Simulation summary

Si hopping along Si³⁺-O-Si³⁺ at a Si(111)/SiO2 interface, model A (across 14: Si-O-Si 136°) | HSE06 (VASP, on relaxed structures, arrangements: 3) | formation energy relative to the atom in crystalline Si: 3.83 eV
As for Si in plane 1 (site 2, with 2 Ti and 2 Si as neighbours) at a contact of amorphous Ti0.50Si0.50 on Si, sample 10 | r2SCAN (VASP, relaxed, k points: 4) | segregation energy from the bulk: -1.10 eV | shift of the electron barrier: -0.035 eV | volume added by the dopant: -2.03 Å³
Sb for Si in plane 1 (site 2, with 2 Ti and 2 Si as neighbours) at a contact of amorphous Ti0.50Si0.50 on Si, sample 10 | HSE06+SOC | segregation energy from the bulk: -1.40 eV | shift of the electron barrier: -0.110 eV
Σ5(310) tungsten grain boundary with fluorine occupying interstitial position 1 | r2SCAN (CP2K, on a learned potential's structure, mesh ang: 28, transmission mesh ang: 130) | specific resistance: 1.456 fΩ m²
oxygen diffusion along the O–Si⁴⁺–O pathway around site 60 in a-SiO₂ model C (∠Si–O–Si = 131°, 129°) | HSE06 | formation energy relative to the atom in crystalline Si: 4.34 eV | energy change in the hop: 0.160 eV | migration barrier: 2.65 eV
Cu Σ19(331) GB with S substituting for Cu at the open site in the 2× supercell | r2SCAN (our DFT code, on a learned potential's structure, coarse mesh) | segregation energy per defect: -0.81 eV | boundary energy: 0.48 J/m²
S_Si in the film at the a-Ti₀.₅₀Si₀.₅₀/Si interface (sample 1, site 1, neighbors: 4 Ti, 1 Si) | HSE06 (VASP, unrelaxed, k points: 2) | segregation energy from the bulk: -2.22 eV | shift of the electron barrier: -0.035 eV
Li jump along the O-Si⁴⁺-O unit at site 12, with Si-O-Si bond angles of 138° and 133°, in SiO₂/Si(001) interface model B at an applied strain of -1.5% | HSE06 (VASP, on a learned potential's structure, mesh: 2) | formation energy relative to the atom in crystalline Si: -0.31 eV
a (10-12) grain boundary in Ru with C in hole 2 | r2SCAN | excess volume: 0.361 Å | specific resistance: 0.613 fΩ m²
O/Rh(1 ML)/Os/Pt(111) (ε = +2%) | HSE06 (VASP, free layers: 2, k points: 12, layers: 4) | O adsorption energy at 1/4 ML: -1.73 eV | O adsorption energy from 1/4 to 1/2 ML: -1.44 eV | change in work function at 1/4 ML: 0.95 eV
O on Cu(111) under +3% strain | r2SCAN (VASP, free layers: 2, k points: 12, layers: 4) | O adsorption energy at 1/4 ML: -1.85 eV | O adsorption energy from 1/4 to 1/2 ML: -0.6 eV
elementary diffusion step of P along Si(IV)–O–Si(IV) unit no. 5 (bridging angle 117°) in the amorphous SiO₂ network (model F, charge state +1) | HSE06 | formation energy relative to the atom in crystalline Si and a host with the same charge: 1.99 eV